DFT results

When Li2Ta2SeTe3 in P3m1 (at 4 GPa) is calculated with r²SCAN, the VRH shear modulus G is 48.65 GPa, the modulus of elasticity (Hill average) is 120.8 GPa, the C11 is 154.2 GPa, the C12 is 42.25 GPa and the C13 is 49.44 GPa.
When In₇Pt₄Rh₂Sn in Pm (uniaxial strain ε = +1.6% along [100]) is calculated with r²SCAN, the cell parameter a is 7.335 Å, the cell length b is 4.138 Å, the c is 9.926 Å, the mass density is 10.85 g/cc, the ⟨d_NN⟩ is 2.698 Å and the shortest Rh–neighbor distance in the first coordination shell is 2.721 Å.
We ran r²SCAN on Co₉FeNi₂ in P3m1 and found that its formation energy is 0.00 eV/atom.
When Pd2Zn3 in P-3m1 (+1% biaxial strain in the (0001) plane) is calculated with SevenNet-0 (machine-learned potential), the mean atomic volume is 16.7 Å³ per atom.
We ran PBEsol on Mg2Pt4B in Cmmm (-3% biaxial strain in the (001) plane) and found that its N(E) within ~0.2 eV of E_F is 0.298 states/eV per atom, its elastic strain energy is 34.19 meV atom⁻¹ and its mean in-plane normal stress in the tension-positive convention is -13.15 GPa.
When Cl₃Ge in R3̄ is calculated with HSE06+D3 (remark: doubtful), the harmonic average of the effective mass of holes over crystal directions is 2.452 m_e.
When NbVN2 in Pmm2 (+1.5% uniaxial strain along [010], other dimensions held) is calculated with TPSS, the N(E) within ~0.2 eV of E_F is 0.128 states/eV per atom.
We ran r2SCAN+D3(BJ) on SnYZn in P6₃/mmc ((0001)-plane biaxial strain: +1%) and found that its N(E) within ~0.2 eV of E_F is 0.429 states/eV per atom and its mean in-plane normal stress in the tension-positive convention is 1.320 GPa.
We ran LDA on CoMnNiV in Pmmm and found that its orbital moment of the most magnetic element is 0.015 Bohr magnetons, its polycrystalline Poisson's ratio ν (Hill average) is 0.276, its polycrystalline longitudinal elastic wave velocity v_l is 7.163 km/s, its speed of sound (shear waves, polycrystal) is 3.982 km/s and its Debye temperature (elastic) is 604.4 K.
We ran LDA on alpha-O₄Sr₂V and found that its net spin moment is 0.12 μ_B/atom.
We ran M06-SX on Hf₃PtSe₈ in P1 ((001)-plane biaxial strain: -2%) and found that its calculated band gap is 1.14 eV.
When AlCl₆Cs₂Tl in Fm3̄m ((111)-plane biaxial strain: -0.75%) is calculated with GLLB-SC (remark: doubtful), the electron band mass is 0.49 m_e.